DFT-r2SCAN run on Co5Al2GeB2 (P4/mbm) finished: nearest-neighbour Co–B distance = 2.00 Å, nearest-neighbour Co–Ge distance = 2.38 Å, nearest-neighbour Al–B distance = 2.43 Å
r2SCAN+rVV10 run on C2H2BNF4 (P21) (remark: elastically unstable) finished: elastic stiffness constant C44 = -1.3 GPa, elastic stiffness constant C55 = 3.5 GPa, elastic stiffness constant C66 = 18.7 GPa, elastic stiffness constant C15 = -0.1 GPa, elastic stiffness constant C25 = 0.8 GPa, elastic stiffness constant C35 = 3.7 GPa
DFT-r2SCAN run on Pr₂Pd₂In (P4/mbm, tetragonal) finished: average Bader volume per Pr atom = 21.1 Å³, average Bader volume per Pd atom = 24.9 Å³, average Bader volume per In atom = 29.0 Å³
DFT-r2SCAN run on Sr₆Zn₅Al (Cmmm, orthorhombic) finished: cell volume per atom = 30 A^3/atom
DFT-r2SCAN run on Y₈Ge₅Te (I4̄, tetragonal) finished: Te 5s orbital occupancy per atom = 1.6, centre of gravity of the occupied Te 5s states with respect to the Fermi energy = -12.85 eV, Te 5p orbital occupancy per atom = 4.4, centre of gravity of the occupied Te 5p states with respect to the Fermi energy = -4.62 eV
DFT-HSE06 run on Hg₂CdTe₂Se (Cmc2₁, orthorhombic) finished: calculated band-gap energy = 0.5 eV
DFT-HSE06 run on Na₆MnF₈ (Fm3̄m, cubic) finished: maximum absolute site-projected moment within Mn spheres = 4.25 Bohr magnetons
r2SCAN shifted to the HSE06 gap run on SrSnF₆ (R3̄, rhombohedral) finished: refractive index in the long-wavelength limit = 1.50, electronic contribution to the dielectric constant = 2.26, n(589 nm) = 1.51, birefringence in the long-wavelength limit = 0.030, birefringence at 589 nm = 0.031, Abbe value = 92
r2SCAN+rVV10 run on Pu₂AsCl₂ (P3̄m1, trigonal) finished: cell volume per atom = 27 A^3/atom
DFT-r2SCAN run on LuPd2Ge (Pnma) finished: cell volume per atom = 18 A^3/atom
DFT-r2SCAN run on Ca₄CuGa (I422, tetragonal) finished: plasma frequency = 3.53 eV, root-mean-square Fermi velocity = 4.11 ×10⁵ m/s, ρ·λ = 18.1 ×10⁻¹⁶ Ω m², ωp,min = 3.00 eV, largest principal plasma frequency = 4.41 eV, ρ × λ (best axis) = 14.8 ×10⁻¹⁶ Ω m²
DFT-r2SCAN run on Sr₅Pd₂Ga (I4/mcm, tetragonal) finished: mean net atomic charge of Sr from Bader analysis = 1.19 e, mean net atomic charge of Pd from Bader analysis = -1.73 e, mean net atomic charge of Ga from Bader analysis = -2.48 e
DFT-r2SCAN run on (VO)₂(SeO₃)₃ (P2₁/c, monoclinic) finished: effective mass of electrons along the crystallographic b axis = 5.1 m_0, electron effective mass at 14° from the normal to the ab plane = 16 m_0
DFT-r2SCAN run on La₃Zn₄Al₂ (C2/m, monoclinic) finished: bulk modulus = 59 GPa
DFT-HSE06 run on Mg₂TeS₄ (Fdd2, orthorhombic) finished: calculated direct band gap = 1.96 eV, calculated electronic band gap Eg with SOC included = 1.49 eV, calculated direct gap Eg,dir with spin-orbit coupling included = 1.72 eV
DFT-r2SCAN run on Ta₄InC₃ (P6₃/mmc, hexagonal) finished: Re(ε) at 633 nm = 13, absorptive part ε2 of the complex permittivity for 633 nm light = 30